Computed values

## Ta2MoAlN2 [P4/nmm]
HSE06 hybrid DFT results
formation energy from the elements: -0.71 eV per atom

## strontium gold phosphide (Sr2AuP) [Fm-3m, cubic]
WC results
me*: 0.14 m0

## W5Cu intermetallic [Cmmm, orthorhombic], using the W5Ag cell parameters
DFT-LDA results
average DOS within approximately ±0.2 eV of the Fermi level: 0.860 states/eV per atom

## LiZn2InO4 [I-42m]
TM results
calculated bandgap energy: 1.02 eV

## Cu2HgTiSSe3 [Cm, monoclinic], +1.5% shear deformation between [001] and [010]
DFT (PBEsol) results
strain energy: 0.191 meV per atom
shear stress: 0.185 GPa

## Nb5Mo [Cmmm]
DFT (PBEsol) results
lowest zone-center optical phonon frequency (negative if imaginary): 120.4 cm-1

## Sr2SeS2 [C2/m]
DFT (PBEsol) results
formation energy from the elements: -1.66 eV per atom

## TaPt2Al [P4/mmm]
vdW-DF3-opt1 results
average DOS within approximately ±0.2 eV of the Fermi level: 0.641 states/eV per atom
average vF: 4.591 10⁵ m/s
Voigt–Reuss–Hill shear modulus: 66.35 GPa
E_Hill: 181.5 GPa
elastic stiffness c11: 276.6 GPa
elastic stiffness c12: 188.3 GPa